[GGA-PBE] ordered ZnS0.6Se0.4 (Imm2): density of states within about 0.2 eV of the Fermi energy = 0.108 states/eV per atom